Simulation summary

[r²SCAN] Fe [Fd-3m]: theoretical band gap = 0.00 eV; vs experiment: Fe (Im-3m): band gap 0 eV (a metal, no gap)